PBE0 run on Hg2Zn2SSe3 in R3m finished: volume = 25 Å³/atom
PET-OMat-S (machine-learned potential) run on ZnMgO2 in Cm, -0.8% isotropic strain within the (001) plane finished: volume = 12 Å³/atom
GGA-PBEsol run on BiTi2Sc2Sb in I4mm finished: volume = 21 Å³/atom
LDA+SOC run on Sr6IrO in P-31m, +0.8% uniaxial strain along [0001] finished: volume = 37 Å³/atom
MACE-MPA-0 (machine-learned potential) run on NiPdBa2Sb2 in P-6m2, +2.4% isotropic strain within the (0001) plane finished: volume = 30 Å³/atom
r2SCAN meta-GGA run on NiGeO2 in P1, at 2 gigapascals finished: volume = 11 Å³/atom
PET-MAD-S 1.6 (machine-learned potential) run on Au3RhHf2 in P4mm finished: volume = 18 Å³/atom
HSE06 hybrid DFT run on ZnMgC in F-43m finished: volume = 12 Å³/atom
GGA-PBEsol run on K2SBr3F3 in Fmm2 finished: volume = 25 Å³/atom
GGA-PBEsol run on GaMg2BaO4F in I4/mcm finished: volume = 12 Å³/atom
HSE06 hybrid DFT run on VCu3SSe3 in R3m finished: volume = 22 Å³/atom
GGA-PBEsol run on FeRuP2 in P2_1/m, +0.5% isotropic strain within the (001) plane finished: volume = 12 Å³/atom
GGA-PBEsol run on NiPt2Ti3Si3 in P3m1, +1% [11-20] uniaxial strain finished: volume = 16 Å³/atom
GGA-PBEsol run on Al3Ni2 in I4/mmm, +1.2% [100] uniaxial strain finished: volume = 13 Å³/atom
HSE06+D3 run on Sn3CdO4 in I4mm, at 2 gigapascals finished: volume = 16 Å³/atom
optPBE-vdW run on In3PtZr4 in P4/mmm finished: volume = 21 Å³/atom
HSE06 hybrid DFT run on Ag6CaGe2 in P4/mmm finished: volume = 19 Å³/atom
GGA-PBEsol run on Pt4TaBa2Si3 in P-4m2 finished: volume = 20 Å³/atom
vdW-DF2 run on BiNa2RbCs3As in P3m1 finished: volume = 47 Å³/atom
PET-MAD-S 1.6+D3(BJ) (machine-learned potential) run on selenium monosulfide in P1, +3% isotropic strain within the (001) plane finished: volume = 28 Å³/atom
HSE06 hybrid DFT run on NbScSr2O6 in C2/m finished: volume = 13 Å³/atom
GGA-PBEsol run on GaPd2Fe in P4/mmm finished: volume = 14 Å³/atom
r2SCAN meta-GGA run on Zr3W2C5 in R-3m finished: volume = 12 Å³/atom
HSE06 hybrid DFT run on CuBaSO in Pmmm, -1.5% [001] uniaxial strain finished: volume = 20 Å³/atom